alpha-quartz silicon(IV) oxide, B_{Si} center, site fraction 1/9
functional: r2SCAN meta-GGA
net magnetic moment of the simulation cell (spin only): 1 Bohr magnetons
max. atomic spin moment m_s: 0.225 Bohr magnetons

monoclinic Ge1 O4 Si1 in C2, N_{O} center (site 2 of 5), dopant: N, 6.25%
functional: PBE+D3(BJ)
net magnetic moment of the simulation cell (spin only): 1 Bohr magnetons
max. atomic spin moment m_s: 0.527 Bohr magnetons

InMnO3 in P63/mmc, Sn substituting for Mn, 25% Sn
functional: DFT (PBEsol)
remark: not the ground state
net magnetic moment of the simulation cell (spin only): 11.84 Bohr magnetons
max. atomic spin moment m_s: 3.104 Bohr magnetons

cubic Ge1 Ni4 O8 Ti1 in F-43m, N_{O} center (next to 1 Ge), dopant: N, 12.5%
functional: DFT (PBEsol)
remark: not the ground state
net magnetic moment of the simulation cell (spin only): 7 Bohr magnetons
max. atomic spin moment m_s: 1.484 Bohr magnetons